At the PBE0-D3(BJ) level, gaseous RuCl3 shows an energy of the sextet relative to the quartet of 29.3 kJ/mol and an energy of the doublet relative to the quartet of 43.4 kJ/mol.